bare 2×2-reconstructed Si(111) containing adatoms and rest atoms, following hydrogen adsorption to 1.3 × 10¹⁴ cm⁻², removal of one surface atom as SiH2(g), simulation cell with a 1.53 nm² cross-section parallel to the surface by HSE06//r2SCAN+rVV10 (remark: not checked against measurements; an upper bound) -> energy required for removal at the least strongly held site found, any ligands being taken from the surface 5.13 eV